tetragonal CoIrTa4 in P4/mcc | r2SCAN | length of lattice vector a: 6.189 Å | unit cell dimension c: 5.121 Å | mass density: 16.51 g/cm^3 | mean nearest-neighbor separation: 2.584 Å | minimum atomic pair distance r_min: 2.560 Å